Compound  Symmetry  System  Method  Result
diamond cubic Si  Fd-3m  Al on Si's site next to N on Si's site, charge -1, spin 1/2, about Cs symmetry, nucleus: Si with 3 Si at 2.33 Å, with the most spin  HSE06 hybrid DFT  spin density integrated over the atom's Voronoi cell 0.533 electrons; PAW-sphere s spin population of the atom 0.033 electrons; p-projected spin magnetization within the atom's PAW sphere 0.184 electrons; d-projected spin magnetization within the atom's PAW sphere -0.002 electrons
4H-CSi  P6_3mc  Ta interstitial (Ta_i), 4H polytype, charge 0, spin 1/2, about C3v symmetry, nucleus: Si with 4 C at 1.86 to 1.88 Å, 4.98 Å from the atom with the most spin, mean of 3 alike  DD-PBE0 on HSE06 geometries  spin density integrated over the atom's Voronoi cell 0.003 electrons